Computed values

According to r2SCAN meta-GGA, a (1 1 0) slab of orthorhombic sodium tantalum nitride NaTa3N5 (space group #63) has a work function Φ of 2.14 eV.

At the r2SCAN meta-GGA level, tetragonal K2HgGeSe4 (space group #121) shows a reaction energy for release of solid selenium of 0.56 eV per Se atom and a weight loss as selenium in the first decomposition step of 17.8 %.

According to r2SCAN meta-GGA, monoclinic Sc6As5Te (space group #12) has a heat of formation of -1.57 eV atom⁻¹.

According to r2SCAN meta-GGA, monoclinic tantalum tungsten oxide TaWO5 (space group #15) has a net spin moment of 0.00 μ_B/atom.

According to r2SCAN+U, triclinic Cu9(PO4)8 (space group #2) (remark: not an altermagnet) has a transport spin polarization for the optimal current direction of 0.00 %, a maximum altermagnetic splitting ΔE_max of 0.00 eV and a mean altermagnetic spin-splitting energy ⟨ΔE⟩ of 0.000 eV.

According to the RPA on formation and cohesion (on r2SCAN's orbitals), tetragonal yttrium nickel arsenide YNi4As2 (space group #136) (remark: from grey As) has a formation energy E_f at the RPA level of -0.652 eV atom⁻¹.

According to r2SCAN meta-GGA, a (1 1 1) slab of cubic cobalt nitride Co8N (space group #225) has a work function Φ of 5.17 eV.

At the r2SCAN meta-GGA level, a (2 1 1) slab of cubic iron germanide Fe13Ge3 (space group #221) shows a surface energy per unit area of 2.08 J/m2.